Simulation summary

barium tin chloride Ba3SnCl2 (Immm, no. 71) / PBEsol / lowest optical phonon frequency at Γ (imaginary shown as negative) 47.45 cm-1
yttrium zirconium nitride Y5ZrN6 (C2/m, no. 12) / SevenNet-0 (machine-learned potential) / lowest optical phonon frequency at Γ (imaginary shown as negative) 124.0 cm-1
Ta3WMo intermetallic (C2/m, no. 12) / SevenNet-0 (machine-learned potential) / lowest optical phonon frequency at Γ (imaginary shown as negative) 69.43 cm-1
HfNb11 (Cmmm) / PBEsol / lowest optical phonon frequency at Γ (imaginary shown as negative) 85.70 cm-1
ScIrBi (F-43m) / PBEsol / lowest optical phonon frequency at Γ (imaginary shown as negative) 122.3 cm-1
Sc2RuCo (P4/mmm) / PBEsol / lowest optical phonon frequency at Γ (imaginary shown as negative) 148.4 cm-1
palladium zirconium arsenide PdZrAs2 (P4/nmm, no. 129) / PET-OMAD-S (machine-learned potential) / lowest optical phonon frequency at Γ (imaginary shown as negative) 62.96 cm-1
TaW2Mo intermetallic (Fm-3m, no. 225) / EAM (force field) / lowest optical phonon frequency at Γ (imaginary shown as negative) 166.5 cm-1
CaMgAu2 intermetallic (R-3m, no. 166) / PET-OMAD-S (machine-learned potential) / lowest optical phonon frequency at Γ (imaginary shown as negative) 67.50 cm-1
HgZn2SSe2 (Imm2, no. 44) / PET-OMat-S (machine-learned potential) / lowest optical phonon frequency at Γ (imaginary shown as negative) 33.29 cm-1
Y2GeCl2 (R-3m, no. 166) / vdW-DF2 / lowest optical phonon frequency at Γ (imaginary shown as negative) 92.25 cm-1
Hf4SbAs2P (P-6m2, no. 187) / PBEsol / lowest optical phonon frequency at Γ (imaginary shown as negative) 75.37 cm-1